In9Cd2Na3 (space group Immm) by r2SCAN+rVV10 → K0 38 GPa
Ni7Ta6 (space group R-3m), (0001) surface plane by r2SCAN+rVV10 → specific surface energy 2.8 J/m²
GaCuSr2O3S (space group P4/nmm), temperature: 300 by DFT-HSE06 → κL along the highest-κL direction (BTE, HSE06, 300 K) 3.90 W/m-K, HSE06-BTE average κ_lat at 300 K with no isotope scattering 3.17 W/m-K, Γ_4ph/Γ_total of heat-carrying modes (300 K, BTE, HSE06) 13.8 %, phonon mean free path at 50% cumulative lattice thermal conductivity at 300 K (BTE, HSE06) 13.0 nm, κ_lat (a axis, 300 K, HSE06 BTE) 3.90 W/m-K, HSE06 phonon thermal conductivity in the b direction at 300 K from Boltzmann transport theory 3.90 W/m-K
SbPO4 (space group P2_1/m) by AMSET without the carriers' screening of phonons (r2SCAN's bands fitted to HSE06's, with spin-orbit coupling) → POP share of the total hole scattering rate at 600 K (pure crystal) 98 %, ratio of the maximum p-type power factor along the best axis to the worst-axis power factor at the same carrier concentration (AMSET, 600 K) 14.5, doping-optimised p-type AMSET power factor along the most favourable axis at 600 K 5.8 μW/(cm K²), AMSET electrical conductivity at 600 K for a hole concentration of 10¹⁹ cm⁻³ 4 S/cm, AMSET-calculated mobility at 600 K for a hole concentration of 10¹⁹ cm⁻³ 3 cm²/Vs